Computed values

Compound	Space group	Case	Functional	Result
indium trifluoride	Pm-3m	holes	r2SCAN with spin–orbit coupling	Seebeck coefficient at 600 K (doping 1e+18 per cm³) 906 μV/K; Seebeck coefficient at 600 K (doping 1e+19 per cm³) 708 μV/K; Seebeck coefficient at 600 K (doping 1e+20 per cm³) 509 μV/K; Seebeck coefficient at 600 K (doping 1e+21 per cm³) 311 μV/K
NaCl-type thulium mononitride	-	at 600 K	r2SCAN	frequency below which heat is carried in 100 nm grains (50%) 128 cm-1; frequency below which heat is carried in 100 nm grains (90%) 370 cm-1
CaMoSbO6	C2/c	-	HSE06	electronic permittivity 4.03; refractive index 2.01; birefringence 0.415; reflectance below the gap 0.112; electronic polarisability 14.4 Å³ per formula unit
CuPtAsS2	Cmc21	electrons	HSE06 with spin–orbit coupling	Seebeck coefficient at 600 K (doping 1e+18 per cm³) -356 μV/K; Seebeck coefficient at 600 K (doping 1e+19 per cm³) -370 μV/K; Seebeck coefficient at 600 K (doping 1e+20 per cm³) -208 μV/K; Seebeck coefficient at 600 K (doping 1e+21 per cm³) -109 μV/K